SOGGA run on ZrSnSe4 (#11), Sn-site Al (Al_Sn), 1/6 substitution finished: calculated width of the largest electronic gap close to E_F = 0.287 eV, calculated energy separation between the highest filled and lowest empty states = 0.000 eV